When an O atom (bonded to 1 H at 0.98 Å, 1 Si at 1.82 Å and 1 Hf at 2.20 Å; bonded to the added H; 0.6 Å into the amorphous SiO2 from the interface) at an O vacancy with added H (charge +3; 1.4 Å into the amorphous SiO2 from the interface) in a stack of Hf0.5Zr0.5O2 (orthorhombic, (100) orientation) on SiO2 (amorphous) is calculated with r²SCAN ΔSCF on HSE06 geometries (remark: atoms' shifts narrowly missed their lab check; one small model of the interface; the alloy is an ordered stand-in; includes a wider rearrangement of the stack; atoms move off their sites; the passivant doesn't stay bonded at the defect; includes this model's interface dipole), the core-level O 1s binding-energy shift (relative to the mean line inside the orthorhombic Hf0.5Zr0.5O2 without the defect) is 2.61 eV.
We ran r²SCAN on a Zn atom (bonded to 5 O; 3.80 Å from the defect) at interstitial H (charge -1; as a hydroxyl; nearest metals Zn at 2.4 Å, Zn at 2.4 Å, Zn at 2.4 Å, Zn at 2.7 Å and Ga at 2.9 Å) in amorphous gallium zinc oxide with an atomic Ga:Zn ratio of 1:2 (remark: not checked against measurements; a learned potential made the glass; it may ionize in a larger cell; metals trap two of the electrons, and in HSE06 such forms are almost never as stable as charge +1; includes a lasting rearrangement of the glass; without the cell's charged background, about 0.2 eV higher per unit of positive charge; with the core hole its sign may differ) and found that its initial-state Zn 1s binding-energy shift (relative to its element's mean in the defect-free film) is -0.27 eV and its initial-state Zn 1s binding-energy shift (relative to the same atom without the defect) is -0.15 eV.